Computed values

According to RPBE, an arsenic dangling bond backed by two Ga atoms and one As atom, near an Al2O3/GaAs(001) (As-terminated) interface (1.6 Å into the GaAs from interface 2, the lower As-terminated (001) face of GaAs against Al2O3, total charge 0, reaction: As-H + H2O → As-OH + H2) (remark: one path at one site in one model; a route with other bond changes is lower; an end point may not be fully relaxed; more than one step, with one saddle converged; a lower spin state wasn't relaxed; not checked against measurements) has a ΔE_TS relative to a lone neutral passivated DB and H2O gas of 2.70 eV.